At the BEEF-vdW level, TiCu2Al (P4/mmm) (P4/mmm order with 67% unlike pairs) shows a N(E) within ~0.4 eV of EF of 0.842 states/eV per atom.